Calculated properties

Calculations on the electron-induced breakup of a free Rh(NH3) molecule into atomic rhodium, the NH3⁺ cation and 2 outgoing electrons with PBE0-D3(BJ)//ωB97X-D3(BJ) (remark: not checked against measurements; a ground state's spin is unsure; an atom's spin-orbit lowering may be too small) yield a thermochemical threshold E_th(0 K) of 10.78 eV.

With r2SCAN-D4//ωB97X-D3(BJ), we obtain for gas-phase SeCl⁺ production via e⁻ + SeCl(SH) → SeCl⁺ + SH + 2e⁻ (remark: not checked against measurements) a thermochemical threshold E_th(0 K) of 11.65 eV.